DFT results

According to a model fitted to full electron-phonon transport (PBEsol, on bands fitted to HSE06's, with spin-orbit coupling), RbMg4As2P (space group P4/mmm) has a maximum p-type power factor (direction-averaged, from a model fitted to full matrix elements) of 8.0 μW/(cm K²).